{"compound": "titanium disilicide", "space_group": "Cmcm", "system": "K atom occupying a Ti lattice site, rich limits set by the pure elements or spontaneous vacancies, ignoring other compounds", "method": "DFT (r2SCAN)", "remark": "not checked against measurements", "heat of solution of bulk potassium at the Ti-rich limit [eV]": 6.08, "heat of solution of bulk potassium at the Si-rich limit [eV]": 4.67}
{"compound": "tantalum(III) nitride (TaN)", "space_group": "P-6m2", "system": "Ar at an interstitial site (Ar_i), Ar replaces N and the displaced N goes off-lattice (lowest-energy site), 6 Ta/4 N neighbours, vs. Ar gas", "method": "DFT (r2SCAN)", "remark": "not checked against measurements; the small cell strains the interstitial, raising its energy; a lower, broken-up form of the interstitial isn't counted", "heat of solution without zero-point correction [eV]": 17.08, "solution energy E_sol including zero-point energy [eV]": 17.15}
{"compound": "Ta5N6", "space_group": "P63/mcm", "system": "Ru on Ta's site, the lowest of the inequivalent sites", "method": "RPBE on r2SCAN geometries", "remark": "not checked against measurements", "solution energy of Ru relative to bulk Ru and bulk Ta [eV]": 2.62}
{"compound": "titanium monosilicide (TiSi)", "space_group": "Pnma", "system": "Sc-on-Si substitution (Sc_Si)", "method": "PBEsol on r2SCAN geometries", "remark": "not checked against measurements", "solution energy of Sc relative to bulk Sc and bulk Si [eV]": 3.52}
{"compound": "additional Tl atom in porous low-k organosilicate (SiCOH) containing two CH3 groups for every three Si", "system": "net charge +1, Fermi energy at midgap, cell average over ground-state sites", "method": "r2SCAN+rVV10 on r2SCAN geometries", "remark": "not checked against measurements; the glass is a bond-switching model", "solution energy referenced to bulk Tl [eV]": 0.41, "dissolution energy with respect to a free Tl atom [eV]": -1.95}
{"compound": "extra titanium atom in organosilicate glass (SiCOH) in which every Si bears one methyl group", "system": "charge state q = 0, lowest-energy site per supercell, averaged over supercells", "method": "DD-PBE0 on r2SCAN geometries", "remark": "not checked against measurements; the glass is a bond-switching model; this method may prefer other sites", "dissolution energy with respect to a free Ti atom [eV]": -1.67}
{"compound": "AlMo3", "space_group": "Pm-3n", "system": "He at an interstitial site (He_i), most stable position, referenced to gas-phase He", "method": "PBEsol on rescaled r2SCAN geometries", "remark": "not checked against measurements", "heat of solution without zero-point correction [eV]": 4.84, "solution energy E_sol with r²SCAN ZPE [eV]": 4.93}
{"compound": "Ti atom dissolved interstitially in amorphous W39Si23N38", "system": "seeded in the largest open-volume sites and relaxed, site-averaged", "method": "PBEsol on r2SCAN geometries", "remark": "not checked against measurements; a learned potential made the glass; an estimate, as the glass settled further at some sites; the glass settled further at some sites", "solution energy referenced to bulk Ti [eV]": -2.04}
{"compound": "molybdenum mononitride (MoN)", "space_group": "Pnma", "system": "P at an interstitial site (P_i), most stable configuration, P chemical potential from PH3 (reactant) and H2 (product)", "method": "PBEsol on rescaled r2SCAN geometries", "remark": "not checked against measurements; the defect's cell may have distorted, which slightly raises its energy; the small cell strains the interstitial, raising its energy", "heat of solution without zero-point correction [eV]": 4.55, "solution energy E_sol with r²SCAN ZPE [eV]": 4.40}
{"compound": "In atom dissolved interstitially in amorphous Ir45Ta55", "system": "seeded in the largest open-volume sites and relaxed, site-averaged", "method": "RPBE on r2SCAN geometries", "remark": "not checked against measurements; a learned potential made the glass", "solution energy referenced to bulk In [eV]": 1.35, "solution energy at the saddle point of the lowest-barrier hop, relative to bulk In [eV]": 2.84}
{"compound": "single Co impurity atom in glassy SiOₓ with x = 1.75", "system": "charge state q = 0, lowest-energy site per supercell, averaged over supercells", "method": "DFT (r2SCAN)", "remark": "not checked against measurements; the glass is a bond-switching model", "solution energy referenced to bulk Co [eV]": 2.97, "dissolution energy with respect to a free Co atom [eV]": -1.65}
{"compound": "Ir atom dissolved interstitially in amorphous Zr2Al2O7", "system": "charge state q = 0, lowest-energy site per supercell, averaged over supercells", "method": "HSE06 on r2SCAN geometries", "remark": "not checked against measurements; a learned potential made the glass", "dissolution energy with respect to a free Ir atom [eV]": -2.40}
{"compound": "Ni3Si", "space_group": "Pm-3m", "system": "interstitial Be", "method": "optB86b-vdW on r2SCAN geometries", "remark": "not checked against measurements", "solution energy of Be relative to bulk Be [eV]": 2.05}
{"compound": "AlTiN2", "space_group": "I41/amd", "system": "C at an interstitial site (C_i), most stable configuration, C chemical potential from CH4 (reactant) and H2 (product)", "method": "r2SCAN+rVV10 on rescaled r2SCAN geometries", "remark": "not checked against measurements", "heat of solution without zero-point correction [eV]": 5.99, "solution energy E_sol with r²SCAN ZPE [eV]": 5.48}
{"compound": "Ir atom dissolved interstitially in amorphous CaMgSi2O6", "system": "net charge +2, Fermi energy at midgap, cell average over ground-state sites", "method": "PBEsol on r2SCAN geometries", "remark": "not checked against measurements; a learned potential made the glass", "solution energy referenced to bulk Ir [eV]": 4.49, "dissolution energy with respect to a free Ir atom [eV]": -3.88}
{"compound": "Nb4N3", "space_group": "I4/mmm", "system": "B at an interstitial site (B_i), lowest-energy site, B coordinated by 6 Nb, B from B2H6 with H2 released", "method": "PBEsol on rescaled r2SCAN geometries", "remark": "not checked against measurements", "heat of solution without zero-point correction [eV]": -0.91, "solution energy E_sol with r²SCAN ZPE [eV]": -1.22}
{"compound": "rhodium monosilicide (RhSi)", "space_group": "Pnma", "system": "Mo-on-Rh substitution (Mo_Rh), chemical potentials bounded by the elemental phases or spontaneous vacancy formation, competing compounds not considered", "method": "PBEsol on r2SCAN geometries", "remark": "not checked against measurements", "heat of solution of bulk molybdenum at the Rh-rich limit [eV]": 1.92, "heat of solution of bulk molybdenum at the Si-rich limit [eV]": 0.15}
{"compound": "scandium trialuminide (Al3Sc)", "space_group": "Pm-3m", "system": "Be-on-Sc substitution (Be_Sc)", "method": "RPBE on r2SCAN geometries", "remark": "not checked against measurements", "solution energy of Be relative to bulk Be and bulk Sc [eV]": 3.23}
{"compound": "an extra Rh atom in amorphous sp²-bonded BN", "system": "charge -1, Fermi level at mid-gap, mean over cells' lowest sites", "method": "DD-PBE0 on r2SCAN geometries", "remark": "not checked against measurements; the glass is a bond-switching model; the glass settled further in some cells", "dissolution energy with respect to a free Rh atom [eV]": -3.08}
{"compound": "WN", "space_group": "Pm-3m", "system": "Ar trapped at a vacancy of N, Ar next to 4 W and 8 N, including the vacancy's formation, Ar taken from Ar gas, removed N referred to the pure element", "method": "r2SCAN+rVV10 on rescaled r2SCAN geometries", "remark": "not checked against measurements", "heat of solution without zero-point correction [eV]": 8.67, "solution energy E_sol with r²SCAN ZPE [eV]": 8.72}
{"compound": "zirconium boride (ZrB2)", "space_group": "P6/mmm", "system": "vanadium at an interstitial site", "method": "PBEsol on r2SCAN geometries", "remark": "not checked against measurements; may not be converged with the cell's size", "solution energy of V relative to bulk V [eV]": 10.08}
{"compound": "amorphous TiSi2O6 network", "system": "one NH3 molecule, lowest-energy interstitial site of one cell, centre 2.42 Å from the nearest pristine host atom, shortest contact with the host H···O 2.17 Å", "method": "rev-vdW-DF2 on r2SCAN+rVV10 geometries", "remark": "not checked against measurements; a learned potential made the glass; bonds of the glass change", "solution energy E_sol (gas-phase reference, negative = bound) [eV]": -1.18}
{"compound": "MoC", "space_group": "P-6m2", "system": "interstitial Cd", "method": "DFT (r2SCAN)", "remark": "not checked against measurements; it pushes an atom of C off its site", "solution energy of Cd relative to bulk Cd [eV]": 12.30}
{"compound": "Ta4N3", "space_group": "I4/mmm", "system": "F at an interstitial site (F_i), most stable configuration, F chemical potential from HF (reactant) and H2 (product)", "method": "RPBE on rescaled r2SCAN geometries", "remark": "not checked against measurements", "heat of solution without zero-point correction [eV]": 3.22, "solution energy E_sol with r²SCAN ZPE [eV]": 3.17}